Calculated properties

Calculations on DyFe2Ge2(101) [I4/mmm] (top layer Dy, then Fe) with r2SCAN meta-GGA yield a work function of 2.66 eV. With HSE06 hybrid DFT, we obtain for tin replacing antimony in Ag5SbS4 [Cmc21] (remark: further charges may be stable) a transition level above valence band (+1/-1) of 0.12 eV and a transition level below conduction band (+1/-1) of 1.44 eV. Calculations on the (20-1) surface of Cu10Hg3Zn2Sn5S20 [C2] (ending in CuS (out of CuS2) over Sn, CuS2 and Hg, from the bulk band edges) with HSE06 hybrid DFT yield an ionization energy of 5.73 eV. Calculations on the complex formed by carbon replacing nitrogen and scandium replacing aluminum in w-aluminum nitride with HSE06 hybrid DFT yield a net spin moment (charge +3) of 0 μB, a net spin moment (charge 0) of 1 μB and a net spin moment (charge -1) of 0 μB.